Calculated properties

Calculations on Al2HfN2 (C2/m, no. 12) with rev-vdW-DF2 yield a density of states within about 0.4 eV of the Fermi level of 0.290 states/eV per atom.
Calculations on WTe3Se8 (R-3m, no. 166) (at 3 GPa) with SCAN+rVV10 yield a density of states within about 0.4 eV of the Fermi level of 0.366 states/eV per atom.
With r2SCAN+SOC, we obtain for niobium monoboride (P21/m, no. 11) a density of states within about 0.4 eV of the Fermi level of 0.233 states/eV per atom.
With DFT (PBEsol), we obtain for Ca2Co4B4ON (Cmmm) (+2.4% uniaxial strain along [100]) a density of states within about 0.4 eV of the Fermi level of 0.543 states/eV per atom, an energy relative to the unstrained cell of 5.451 meV/atom and a uniaxial stress, positive in tension of 6.931 GPa.
Calculations on Hf3Ru6In2Ga (Immm) with LDA (VWN) yield a density of states within about 0.4 eV of the Fermi level of 0.933 states/eV per atom.
With HSE06 hybrid DFT, we obtain for Mg6Ga3Si2Ge (C2, no. 5) (-2.4% biaxial strain in the (001) plane, other dimensions held) a density of states within about 0.4 eV of the Fermi level of 0.160 states/eV per atom, an energy relative to the unstrained cell of 12.34 meV/atom and a mean in-plane stress, positive in tension of -4.468 GPa.
Calculations on Co4AgRuAl4 (P2/m, no. 10) with DFT (PBEsol) yield a density of states within about 0.4 eV of the Fermi level of 0.889 states/eV per atom, a spin polarisation near the Fermi level of -39.53 %, a shear modulus (Hill average) of 61.36 GPa, a Young's modulus (Hill average) of 163.6 GPa, a highest zone-centre vibration of the computed cell of 403.1 cm⁻¹ and a largest spin moment on one atom of 1.385 μB.
Calculations on Ca3YAl8 (P3m1) with LDA (VWN) yield a density of states within about 0.4 eV of the Fermi level of 0.534 states/eV per atom.
Calculations on LuSc3Zn2In2 (I4mm, no. 107) with r2SCAN meta-GGA yield a density of states within about 0.4 eV of the Fermi level of 0.603 states/eV per atom, a highest zone-centre vibration of the computed cell of 239.7 cm⁻¹ and an energy of mixing from Sc2ZnIn and Lu2ZnIn in the P4/mmm structure of 3.447 meV/atom.
With DFT (PBEsol), we obtain for LaAuZn2Ga (F222) a density of states within about 0.4 eV of the Fermi level of 0.618 states/eV per atom and a highest zone-centre vibration of the computed cell of 231.6 cm⁻¹.
With HISS, we obtain for V2MoAl (Immm) (remark: doubtful: it relaxed to a cell whose proportions differ from the given one's by over 8%) a density of states within about 0.4 eV of the Fermi level of 0.596 states/eV per atom.
With DFT-LDA, we obtain for CaCdGa3 (F222, no. 22) a density of states within about 0.4 eV of the Fermi level of 0.251 states/eV per atom.
With DFT (PBEsol), we obtain for Mo2SnPb3 (Fmm2, no. 42) a density of states within about 0.4 eV of the Fermi level of 0.584 states/eV per atom, a shear modulus (Hill average) of 69.16 GPa, a Young's modulus (Hill average) of 172.3 GPa, a highest zone-centre vibration of the computed cell of 195.3 cm⁻¹, an energy of mixing from MoSn2 and MoPb2 in the I4/mcm structure of 9.206 meV/atom and a Poisson's ratio (Hill average) of 0.245.
Calculations on Nb3CuAg (I4mm) with r2SCAN meta-GGA yield a density of states within about 0.4 eV of the Fermi level of 0.585 states/eV per atom, a highest zone-centre vibration of the computed cell of 248.3 cm⁻¹ and an energy of mixing from Nb3Cu2 and Nb3Ag2 in the I4/mmm structure of 12.23 meV/atom.
With HISS, we obtain for Sc2MnRu2Sn (C2/m, no. 12) a density of states within about 0.4 eV of the Fermi level of 0.162 states/eV per atom, a spin polarisation near the Fermi level of 7.60 % and a largest spin moment on one atom of 4.308 μB.
Calculations on copper stannate (Pnma, no. 62) with DFT-LDA yield a density of states within about 0.4 eV of the Fermi level of 0.598 states/eV per atom, a spin polarisation near the Fermi level of -51.40 % and a largest spin moment on one atom of 0.561 μB.